Calculated properties

With LAK with a full core hole on r2SCAN geometries, we obtain for an O atom (neighbours Zn at 1.92 Å (which has 4 O), In at 2.04 Å (4 O), In at 2.11 Å (5 O); 3.0 Å from the defect) at an O vacancy (charge 0; the missing O was bonded to 2 In and 1 Ga; nearest metals Ga at 1.6 Å, In at 1.8 Å, In at 2.4 Å, Ga at 3.4 Å and In at 3.6 Å) in low-density a-InGaZnO4 (ρ = 4.75 g/cm³) (remark: such values missed their lab check; a learned potential made the glass) an O K-edge absorption onset shift relative to the same atom without the defect of -0.24 eV and an O K-edge XAS centroid shift vs. the same atom in the defect-free structure of -0.02 eV.
Calculations on an O atom (of a hydroxyl; neighbours Zn at 2.07 Å (which has 4 O), In at 2.22 Å (6 O), In at 2.35 Å (6 O); H at 0.974 Å; 0.97 Å from the defect) at interstitial H (charge +1; as a hydroxyl; nearest metals Zn at 2.4 Å, In at 2.5 Å, Zn at 2.5 Å, In at 2.6 Å and Zn at 3.0 Å) in amorphous indium zinc oxide with an atomic In:Zn ratio of 1:3 with r2SCAN with half a core hole (remark: such values missed their lab check; a learned potential made the glass) yield an O K-edge absorption onset shift relative to the same atom without the defect of 2.26 eV and an O K-edge XAS centroid shift vs. the same atom in the defect-free structure of 1.34 eV.
With r2SCAN with half a core hole, we obtain for an O atom (of a hydroxyl; neighbours Ga at 1.86 Å (which has 4 O), Ga at 1.90 Å (5 O); H at 0.983 Å; 0.98 Å from the defect) at interstitial H (charge +1; as a hydroxyl; nearest metals Ga at 2.4 Å, Ga at 2.6 Å, Ga at 2.6 Å, Ga at 2.8 Å and Ga at 3.4 Å) in amorphous Ga-Zn oxide (Ga:Zn = 5:1) (remark: such values missed their lab check; a learned potential made the glass; includes a lasting rearrangement of the glass) an O K-edge absorption onset shift relative to the same atom without the defect of 1.49 eV and an O K-edge XAS centroid shift vs. the same atom in the defect-free structure of 1.32 eV.
With r2SCAN with half a core hole, we obtain for an O atom (of a hydroxyl; neighbours Zn at 2.17 Å (which has 5 O), In at 2.19 Å (5 O), In at 2.34 Å (6 O); H at 0.969 Å; 0.97 Å from the defect) at interstitial H (charge +1; as a hydroxyl; nearest metals Zn at 2.5 Å, In at 2.6 Å, In at 2.6 Å, In at 3.0 Å and Zn at 3.2 Å) in amorphous indium zinc oxide with an atomic In:Zn ratio of 5:1 (remark: such values missed their lab check; a learned potential made the glass) an O K-edge absorption onset shift relative to the same atom without the defect of 2.23 eV and an O K-edge XAS centroid shift vs. the same atom in the defect-free structure of 1.23 eV.
Calculations on an O atom (neighbours Ga at 1.81 Å (which has 4 O), In at 2.14 Å (6 O), In at 2.21 Å (5 O); 3.12 Å from the defect) at an O vacancy (charge 0; the missing O was bonded to 1 In, 1 Ga and 2 Zn; nearest metals Ga at 1.7 Å, Zn at 2.0 Å, In at 2.4 Å, Zn at 2.5 Å and Ga at 3.2 Å) in In-Ga-Zn oxide (amorphous, 3:2:1 metal atomic ratio) with r2SCAN with half a core hole (remark: such values missed their lab check; a learned potential made the glass) yield an O K-edge absorption onset shift relative to the same atom without the defect of -0.64 eV and an O K-edge XAS centroid shift vs. the same atom in the defect-free structure of 0.10 eV.
With r2SCAN with half a core hole, we obtain for an O atom (neighbours Ga at 1.81 Å (which has 4 O), In at 2.10 Å (6 O), In at 2.27 Å (5 O); 3.37 Å from the defect) at an O vacancy (charge 0; the missing O was bonded to 4 In; nearest metals In at 1.8 Å, In at 1.9 Å, In at 1.9 Å, In at 3.6 Å and In at 3.7 Å) in In-Ga-Zn oxide (amorphous, 5:1:3 metal atomic ratio) (remark: such values missed their lab check; a learned potential made the glass) an O K-edge absorption onset shift relative to the same atom without the defect of 0.13 eV and an O K-edge XAS centroid shift vs. the same atom in the defect-free structure of 0.27 eV.
With r2SCAN with a full core hole, we obtain for an O atom (neighbours Ga at 1.91 Å (which has 5 O), Zn at 2.12 Å (4 O), In at 2.12 Å (5 O), In at 2.37 Å (6 O); 2.41 Å from the defect) at an O vacancy (charge +2; the missing O was bonded to 2 Ga and 1 Zn; nearest metals Ga at 1.9 Å, Zn at 2.1 Å, Ga at 2.6 Å, Ga at 3.4 Å and Ga at 3.4 Å) in In-Ga-Zn oxide (amorphous, 1:4:1 metal atomic ratio) (remark: such values missed their lab check; a learned potential made the glass; includes a lasting rearrangement of the glass) an O K-edge absorption onset shift relative to the same atom without the defect of 0.33 eV and an O K-edge XAS centroid shift vs. the same atom in the defect-free structure of -0.04 eV.
Calculations on an O atom (of a hydroxyl; neighbours In at 2.16 Å (which has 6 O), In at 2.22 Å (5 O), Zn at 2.28 Å (5 O); H at 0.964 Å; 0.96 Å from the defect) at interstitial H (charge +1; as a hydroxyl; nearest metals In at 2.7 Å, In at 2.8 Å, Zn at 2.8 Å, Zn at 2.8 Å and Ga at 3.1 Å) in In-Ga-Zn oxide (amorphous, 2:1:3 metal atomic ratio) with r2SCAN with half a core hole (remark: such values missed their lab check; a learned potential made the glass; includes a lasting rearrangement of the glass) yield an O K-edge absorption onset shift relative to the same atom without the defect of 2.09 eV and an O K-edge XAS centroid shift vs. the same atom in the defect-free structure of 1.69 eV.
Calculations on the O atom (of those within 4 Å) whose 1s level changes most at an O vacancy (charge 0) in amorphous indium zinc oxide with an atomic In:Zn ratio of 1:5 with r2SCAN with half a core hole (remark: such values missed their lab check; a learned potential made the glass; some sites may ionize in a larger cell; some sites include a lasting rearrangement of the glass) yield an E_onset(defect) − E_onset(defect-free) for the O K edge of the same atom, averaged over 24 sites of -0.34 eV, a chemical shift of the O K absorption edge onset relative to the same atom with no defect (bottom of the range over 24 sites) of -1.07 eV, a maximum signed shift among 24 sites of the O K-edge NEXAFS onset from that of the same atom in the defect-free cell of 0.35 eV, a standard deviation (1σ) of the O K-edge absorption onset shift over 24 sites of 0.34 eV, a mean change in the oxygen K-edge X-ray absorption onset energy of the same atom on introducing the defect (9 sites coordinated to 1 In and 3 Zn) of -0.32 eV and a mean change in the O K-edge absorption threshold of each atom on introducing the defect, over the 8 O atoms bonded to 4 Zn of -0.24 eV.
Calculations on an O atom (of a hydroxyl; neighbours Zn at 2.05 Å (which has 4 O), Zn at 2.06 Å (4 O), Zn at 2.09 Å (4 O); H at 1.005 Å; 1.0 Å from the defect) at interstitial H (charge +1; as a hydroxyl; nearest metals Zn at 2.3 Å, Zn at 2.4 Å, Zn at 2.8 Å, Zn at 2.9 Å and In at 2.9 Å) in amorphous In-Ga-Zn oxide (In:Ga:Zn = 1:3:6) with r2SCAN with half a core hole (remark: such values missed their lab check; a learned potential made the glass) yield an O K-edge absorption onset shift relative to the same atom without the defect of 1.78 eV and an O K-edge XAS centroid shift vs. the same atom in the defect-free structure of 1.38 eV.
Calculations on an O atom (of a hydroxyl; neighbours Ga at 1.91 Å (which has 4 O), In at 2.29 Å (6 O), In at 2.33 Å (6 O); H at 0.991 Å; 0.99 Å from the defect) at interstitial H (charge +1; as a hydroxyl; nearest metals Ga at 2.4 Å, Ga at 2.5 Å, In at 2.5 Å, Ga at 2.6 Å and In at 2.8 Å) in amorphous indium gallium oxide with an atomic In:Ga ratio of 1:2 with r2SCAN with a full core hole (remark: such values missed their lab check; a learned potential made the glass) yield an O K-edge absorption onset shift relative to the same atom without the defect of 2.17 eV and an O K-edge XAS centroid shift vs. the same atom in the defect-free structure of 0.93 eV.
Calculations on an O atom (neighbours Ga at 1.85 Å (which has 4 O), In at 2.06 Å (5 O), In at 2.14 Å (5 O); 2.33 Å from the defect) at an O vacancy (charge +2; the missing O was bonded to 2 In and 1 Ga; nearest metals In at 2.5 Å, Ga at 2.6 Å, In at 2.6 Å, In at 3.2 Å and In at 3.5 Å) in In-Ga-Zn oxide (amorphous, 4:1:1 metal atomic ratio) with r2SCAN with a full core hole (remark: such values missed their lab check; a learned potential made the glass) yield an O K-edge absorption onset shift relative to the same atom without the defect of 0.11 eV and an O K-edge XAS centroid shift vs. the same atom in the defect-free structure of -0.31 eV.
With r2SCAN with half a core hole, we obtain for an O atom (neighbours Ga at 1.86 Å (which has 4 O), Zn at 2.00 Å (4 O), In at 2.19 Å (5 O), In at 2.57 Å (4 O); 2.23 Å from the defect) at an O vacancy (charge 0; the missing O was bonded to 2 In and 1 Ga; nearest metals In at 1.5 Å, In at 2.0 Å, Ga at 2.1 Å, Ga at 3.2 Å and Zn at 3.4 Å) in In-Ga-Zn oxide (amorphous, 2:1:2 metal atomic ratio) (remark: such values missed their lab check; a learned potential made the glass) an O K-edge absorption onset shift relative to the same atom without the defect of 0.19 eV and an O K-edge XAS centroid shift vs. the same atom in the defect-free structure of -0.26 eV.
With r2SCAN with a full core hole, we obtain for an O atom (neighbours Ga at 1.92 Å (which has 6 O), Ga at 1.97 Å (5 O), In at 2.06 Å (5 O); 2.52 Å from the defect) at an O vacancy (charge 0; the missing O was bonded to 2 In and 1 Ga; nearest metals Ga at 1.5 Å, In at 1.9 Å, In at 2.4 Å, In at 3.2 Å and Ga at 3.3 Å) in amorphous indium gallium oxide with an atomic In:Ga ratio of 2:1 (remark: such values missed their lab check; a learned potential made the glass) an O K-edge absorption onset shift relative to the same atom without the defect of -0.25 eV and an O K-edge XAS centroid shift vs. the same atom in the defect-free structure of -0.18 eV.
Calculations on the O atom (of those within 4 Å) whose 1s level changes most at an O vacancy (charge +2) in amorphous indium gallium oxide with an atomic In:Ga ratio of 3:1 with LAK with a full core hole on r2SCAN geometries (remark: such values missed their lab check; a learned potential made the glass; some sites aren't minima in HSE06; some sites include a lasting rearrangement of the glass) yield an E_onset(defect) − E_onset(defect-free) for the O K edge of the same atom, averaged over 35 sites of -0.18 eV, a chemical shift of the O K absorption edge onset relative to the same atom with no defect (bottom of the range over 35 sites) of -0.80 eV, a maximum signed shift among 35 sites of the O K-edge NEXAFS onset from that of the same atom in the defect-free cell of 0.61 eV, a standard deviation (1σ) of the O K-edge absorption onset shift over 35 sites of 0.33 eV, a mean change in the oxygen K-edge X-ray absorption onset energy of the same atom on introducing the defect (7 sites coordinated to 2 In and 1 Ga) of -0.30 eV and a mean change in the oxygen K-edge X-ray absorption onset energy of the same atom on introducing the defect (6 sites coordinated to 2 In and 2 Ga) of -0.02 eV.
Calculations on a hydroxyl's O at interstitial H (charge +1) in amorphous gallium zinc oxide with an atomic Ga:Zn ratio of 2:1 with r2SCAN with a full core hole (remark: such values missed their lab check; a learned potential made the glass; some sites include a lasting rearrangement of the glass) yield a mean change in the O K-edge absorption threshold of each atom on introducing the defect, over the 12 O atoms bonded to 2 Ga of 1.58 eV, a mean change in the oxygen K-edge X-ray absorption onset energy of the same atom on introducing the defect (10 sites coordinated to 1 Ga and 1 Zn) of 1.53 eV, a mean change in the oxygen K-edge X-ray absorption onset energy of the same atom on introducing the defect (8 sites coordinated to 1 Ga and 2 Zn) of 2.05 eV, an average shift in the center of gravity of the O K-edge absorption spectrum relative to the same atom without the defect (32 sites) of 0.87 eV, a ΔE_centroid (O K-edge XAS, same atom with defect minus without, min over 32 sites) of 0.37 eV and an O K-edge XANES centroid shift vs. the same atom without the defect (max of 32 sites) of 1.33 eV.
Calculations on an O atom (neighbours Ga at 1.96 Å (which has 4 O), Zn at 2.02 Å (4 O), Ga at 2.07 Å (4 O), Zn at 2.10 Å (4 O); 2.48 Å from the defect) at an O vacancy (charge +2; the missing O was bonded to 1 Ga and 3 Zn; nearest metals Ga at 2.1 Å, Zn at 2.3 Å, Zn at 2.4 Å, Zn at 2.5 Å and Zn at 3.2 Å) in amorphous gallium zinc oxide with an atomic Ga:Zn ratio of 1:2 with r2SCAN with a full core hole (remark: such values missed their lab check; a learned potential made the glass) yield an O K-edge absorption onset shift relative to the same atom without the defect of 0.04 eV and an O K-edge XAS centroid shift vs. the same atom in the defect-free structure of -0.23 eV.
Calculations on an O atom (neighbours Zn at 1.93 Å (which has 4 O), Zn at 1.96 Å (4 O), In at 2.16 Å (6 O), Zn at 2.28 Å (5 O); 3.98 Å from the defect) at an O vacancy (charge 0; the missing O was bonded to 1 In and 3 Zn; nearest metals Zn at 1.5 Å, Zn at 1.7 Å, Zn at 1.8 Å, In at 2.8 Å and In at 2.9 Å) in amorphous In-Zn oxide (In:Zn = 1:2) with r2SCAN with a full core hole (remark: such values missed their lab check; a learned potential made the glass) yield an O K-edge absorption onset shift relative to the same atom without the defect of -0.18 eV and an O K-edge XAS centroid shift vs. the same atom in the defect-free structure of 0.17 eV.
Calculations on an O atom (of a hydroxyl; neighbours In at 2.11 Å (which has 5 O), In at 2.28 Å (6 O); H at 0.994 Å; 0.99 Å from the defect) at interstitial H (charge +1; as a hydroxyl; nearest metals Zn at 2.5 Å, In at 2.6 Å, In at 2.6 Å, Zn at 2.7 Å and In at 2.8 Å) in amorphous In-Zn oxide (In:Zn = 2:1) with r2SCAN with half a core hole (remark: such values missed their lab check; a learned potential made the glass) yield an O K-edge absorption onset shift relative to the same atom without the defect of 2.07 eV and an O K-edge XAS centroid shift vs. the same atom in the defect-free structure of 1.51 eV.
With LAK with a full core hole on r2SCAN geometries, we obtain for an O atom (neighbours Ga at 1.94 Å (which has 3 O), Ga at 1.94 Å (5 O), In at 2.12 Å (6 O); 3.54 Å from the defect) at an O vacancy (charge 0; the missing O was bonded to 3 Ga; nearest metals Ga at 1.9 Å, Ga at 2.2 Å, Ga at 2.4 Å, Ga at 2.6 Å and Ga at 3.9 Å) in amorphous In-Ga oxide (In:Ga = 1:5) (remark: such values missed their lab check; a learned potential made the glass) an O K-edge absorption onset shift relative to the same atom without the defect of -0.20 eV and an O K-edge XAS centroid shift vs. the same atom in the defect-free structure of 0.08 eV.
Calculations on an O atom (of a hydroxyl; neighbours Ga at 1.87 Å (which has 4 O), Zn at 2.10 Å (5 O); H at 0.985 Å; 0.98 Å from the defect) at interstitial H (charge +1; as a hydroxyl; nearest metals Ga at 2.4 Å, Ga at 2.8 Å, Ga at 2.8 Å, Zn at 2.8 Å and Ga at 2.9 Å) in In-Ga-Zn oxide (amorphous, 1:2:1 metal atomic ratio) with LAK with a full core hole on r2SCAN geometries (remark: such values missed their lab check; a learned potential made the glass; includes a lasting rearrangement of the glass) yield an O K-edge absorption onset shift relative to the same atom without the defect of 2.02 eV and an O K-edge XAS centroid shift vs. the same atom in the defect-free structure of 0.65 eV.
With LAK with a full core hole on r2SCAN geometries, we obtain for an O atom (of a hydroxyl; neighbours Zn at 2.08 Å (which has 5 O), In at 2.23 Å (6 O), In at 2.28 Å (7 O); H at 0.973 Å; 0.97 Å from the defect) at interstitial H (charge +1; as a hydroxyl; nearest metals Zn at 2.5 Å, In at 2.7 Å, Zn at 2.7 Å, In at 2.8 Å and Ga at 3.1 Å) in In-Ga-Zn oxide (amorphous, 2:3:1 metal atomic ratio) (remark: such values missed their lab check; a learned potential made the glass; includes a lasting rearrangement of the glass) an O K-edge absorption onset shift relative to the same atom without the defect of 1.93 eV and an O K-edge XAS centroid shift vs. the same atom in the defect-free structure of 0.83 eV.